Computed values

* BaMgZnSe3 [Cmcm]: rev-vdW-DF2 mean electron effective mass 0.37 electron masses
* CsKAuSb (cesium potassium gold antimonide) [No. 11]: HLE16 mean electron effective mass 0.54 electron masses
* CsCuClI [Cmcm]: BEEF-vdW mean electron effective mass 0.32 electron masses
* RbKBaSrBr6 [No. 146]: DFT (LDA) (remark: doubtful: it relaxed to a cell whose proportions differ from the given one's by over 8%) mean electron effective mass 0.38 electron masses
* Al4PAs2Sb [No. 160]: HISS+SOC mean electron effective mass 0.32 electron masses
* Na2CuNbS4 [I-42m]: HSEsol (remark: doubtful) mean electron effective mass 0.81 electron masses
* VNIBr3 [P-1]: DFT (LDA) (remark: doubtful) mean electron effective mass 3.55 electron masses
* RbNa5P2 (rubidium sodium phosphide) [No. 156]: hybrid DFT (HSE06) mean electron effective mass 0.13 electron masses